With r2SCAN, we obtain for intermetallic Ca2Zn3Ga (11-2) (Cm, no. 8) a surface formation energy of 0.91 J/m2. Calculations on the (11-20) surface of LaVGe3 (P63/mmc) with r²SCAN+rVV10 yield a surface formation energy of 1.50 J/m2. With r²SCAN+rVV10, we obtain for the (213) surface of Be2SnGeP4 (I-4) (remark: may be polar) a surface formation energy of 1.36 J/m2. Calculations on the (10-1) surface plane of cadmium zinc oxide (Cd5ZnO6) (C2/m, no. 12) with r2SCAN yield a surface formation energy of 0.74 J/m2. With r²SCAN+rVV10, we obtain for intermetallic Y3Fe2Ru4 (100) (P-1, no. 2) a surface formation energy of 2.20 J/m2. Calculations on Ag8Mg16InGa7Te32 (101) (I-42m, no. 121) with r2SCAN yield a surface formation energy of 0.40 J/m2. Calculations on HgSc16Ge7Se32 (100) (P-43m, no. 215) with r2SCAN yield a surface formation energy of 0.45 J/m2. With r²SCAN+rVV10, we obtain for the (001) surface plane of lanthanum ruthenium telluride (La5RuTe4) (I4/m, no. 87) a surface formation energy of 0.61 J/m2. Calculations on the (100) surface plane of titanium molybdenum boride (Ti3MoB4) (Pm, no. 6) with r2SCAN yield a surface formation energy of 3.52 J/m2. With r2SCAN, we obtain for the (010) surface plane of calcium holmium zirconium nitride (CaHo2ZrN4) (Fmm2, no. 42) a surface formation energy of 1.21 J/m2. Calculations on intermetallic Ta7Nb (101) (I4/mmm, no. 139) with r2SCAN yield a surface formation energy of 2.80 J/m2. With r²SCAN+rVV10, we obtain for the (010) surface of LiBiO2 (Ibam) a surface formation energy of 0.25 J/m2. With r2SCAN, we obtain for the (302) surface of SrGd2O4 (Pnma) a surface formation energy of 1.13 J/m2. With r2SCAN, we obtain for tantalum phosphide (103) (I4_1md, no. 109) a surface formation energy of 2.51 J/m2. Calculations on the (100) surface of Er3CuGa3 (C2/m) with r2SCAN yield a surface formation energy of 1.35 J/m2. Calculations on the (20-1) surface of SbAs3Te6 (P21/m) with r²SCAN+rVV10 yield a surface formation energy of 0.32 J/m2. Calculations on the (210) surface of Sc3SnB (Pm-3m) with r2SCAN yield a surface formation energy of 1.78 J/m2. Calculations on the (-112) surface plane of strontium zirconium titanium oxide (Sr4Zr3TiO12) (P-1, no. 2) with r2SCAN yield a surface formation energy of 1.30 J/m2. With r2SCAN, we obtain for the (112) surface of Cu3AlSe4 (I-42m) a surface formation energy of 0.48 J/m2. With r2SCAN, we obtain for intermetallic CaIn (321) (Pm-3m, no. 221) (remark: perhaps lowered by a distortion) a surface formation energy of 0.73 J/m2. With r²SCAN+rVV10, we obtain for the (01-18) surface plane of scandium sulfide (Sc3S2) (R-3m, no. 166) a surface formation energy of 1.14 J/m2. With r2SCAN, we obtain for the (20-21) surface plane of nickel palladium arsenide (NiPdAs) (P-62m, no. 189) (nonmagnetic calculation) a surface formation energy of 0.95 J/m2. Calculations on niobium monosulfide (10-11) (P-6m2, no. 187) with r2SCAN yield a surface formation energy of 1.14 J/m2. With r2SCAN, we obtain for Mg8Se7S (331) (F-43m, no. 216) a surface formation energy of 0.71 J/m2. With r2SCAN, we obtain for the (01-11) surface of MnSnTeO6 (P321) a surface formation energy of 0.98 J/m2. With r2SCAN, we obtain for the (011) surface of Rb2AgNbS4 (Fddd) a surface formation energy of 0.14 J/m2. With r2SCAN, we obtain for intermetallic Fe2Pt3Al (111) (Cmmm, no. 65) a surface formation energy of 1.90 J/m2. Calculations on intermetallic Ta2Nb3Mo2 (10-17) (R-3m, no. 166) with r2SCAN yield a surface formation energy of 2.60 J/m2. Calculations on Ta2P4O15 (012) (P2_1, no. 4) with r2SCAN (remark: may be polar) yield a surface formation energy of 0.87 J/m2. Calculations on the (211) surface plane of atokite (Pd3Sn) with r²SCAN+rVV10 yield a surface formation energy of 1.81 J/m2. With r²SCAN+rVV10, we obtain for the (10-1) surface of Sc3SiTe2 (C2/m) a surface formation energy of 0.72 J/m2. With r2SCAN, we obtain for Be8Sn8BiAs12P3 (11-2) (C2, no. 5) (remark: may be polar) a surface formation energy of 0.83 J/m2.